Computed values

According to LDA, HgSb2 (110) in I4_1/amd, No. 141 (10.3 Å slab) has an electron work function of 4.6 eV.

At the PBEsol level, Ge2Te3 (11-20) in R-3m, No. 166 (10.1 Å slab) shows an electron work function of 4.9 eV.

According to HSEsol, the (001) surface of TaPd2 in I4/mmm (16.7 Å film) has an electron work function of 5.3 eV.

At the HSE06 level, the (111) surface of Co in Fm-3m (4.0 Å film) (remark: doubtful) shows an electron work function of 4.3 eV. In the lab, Co (fcc, Fm-3m) shows a work function of 5 eV.

At the WC level, the (100) surface of Ta2NbGa2 in P4/mbm (3.4 Å film) shows an electron work function of 4.2 eV.

At the HSE06 level, InVSe2 (11-20) in P-6m2, No. 187 (6.6 Å slab) shows an electron work function of 4.7 eV.

According to PBEsol, BaPtZn (11-20) in P6_3/mmc, No. 194 (4.4 Å slab) (remark: doubtful) has an electron work function of 2.6 eV.

At the PBEsol level, A15 Cr (111) (6.8 Å slab) shows an electron work function of 4.2 eV. In the lab, Cr (Im-3m) shows a work function of 4.5 eV (in vacuum).

According to LDA, LaNiSb (11-20) in P6_3/mmc, No. 194 (10.9 Å slab) has an electron work function of 3.9 eV.

At the PBEsol level, TiCo2Al2 (11-20) in R3m, No. 160 (4.1 Å slab) shows an electron work function of 4.0 eV.

According to MS-B86bl, the (100) surface of Sr2SnSb2 in P4/mbm (12.3 Å film) (remark: doubtful) has an electron work function of 2.8 eV.

At the PBEsol level, Ti2Pd3 (110) in Cmcm, No. 63 (13.3 Å slab) shows an electron work function of 4.0 eV.

According to r²SCAN+SOC, Y3Ge2 (101) in P4/mbm, No. 127 (7.3 Å slab) has an electron work function of 3.1 eV.

At the HSE12s level, Fe5Sn (010) in C2/m, No. 12 (8.2 Å slab) shows an electron work function of 4.2 eV.

According to PBEsol, a (010) film of Ba3Cu2O5 (about 8 Å thick (on the ordered crystal's own axes), with Ca for the outermost Ba) (remark: doubtful) has an electron work function of 3.4 eV.

At the r2SCAN level, the (11-20) surface of TaMo3C2N2 in P-6m2 (7.2 Å film) shows an electron work function of 4.0 eV.

According to HSE06, MgRh3In2 (11-20) in P-3m1, No. 164 (8.9 Å slab) has an electron work function of 4.4 eV.

According to r2SCAN, Sc3RhGaAl2Sn2 (010) in Amm2, No. 38 (12.0 Å slab) has an electron work function of 3.8 eV.

According to PBEsol+D3(BJ), the (10-10) surface of SnAs in P63/mmc (10.3 Å film) has an electron work function of 4.7 eV.

At the rev-vdW-DF2 level, CrRu2 (100) in Pnma, No. 62 (10.3 Å slab) shows an electron work function of 4.7 eV.

At the PBEsol level, a (001) thin film of HfZrCuSi4 (thickness ≈ 7 Å, indices referred to the ordered cell, Ag substituted for the outermost Cu) shows an electron work function of 4.3 eV.

At the r²SCAN+rVV10 level, Ta2Nb2CN (11-20) in P3m1, No. 156 (9.3 Å slab) shows an electron work function of 3.6 eV.

At the HSEsol+SOC level, a (100) film of W5Mo4 (about 9 Å thick, with Ru for the outermost W) shows an electron work function of 4.0 eV.

At the r²SCAN+rVV10 level, the (110) surface of TiNi2Sn in Fm-3m (4.3 Å film) shows an electron work function of 4.6 eV.

At the HSE06 level, Ca2LaGa6 (10-10) in P6/mmm, No. 191 (19.1 Å slab) shows an electron work function of 4.2 eV.

At the HSE06 level, a (100) thin film of HfRhSi (≈13 Å thick, Hf → Ti substitution at the outermost Hf sites) shows an electron work function of 3.2 eV.

At the HSE12s level, Y6PtZn5 (010) in Cmmm, No. 65 (14.9 Å slab) shows an electron work function of 3.6 eV.

At the HSE06 level, Pd2Au2Ag3 (110) in C2/m, No. 12 (7.3 Å slab) shows an electron work function of 4.8 eV.

At the PBEsol level, a (100) thin film of IrSn4 (≈13 Å thick, Sn → Pb substitution at the outermost Sn sites) shows an electron work function of 3.9 eV.

At the PBEsol level, Y5CuGa4 (110) in P4/mmm, No. 123 (4.9 Å slab) shows an electron work function of 3.2 eV.

At the PBEsol level, SnSi3CGe3 (11-20) in R3m, No. 160 (7.6 Å slab) shows an electron work function of 4.7 eV.

According to HSE06, Pt2NiZn (100) in I4/mmm, No. 139 (5.8 Å slab) (remark: doubtful) has an electron work function of 4.9 eV.